According to rSCAN, Cs₂AgAuBr₃Cl₃ [Fmm2] (remark: doubtful: it includes the strain energy of another functional's geometry) has a mixing energy relative to Cs₂AgAuCl₆ and Cs₂AgAuBr₆ in the I4/mmm structure of 3.9 meV atom⁻¹.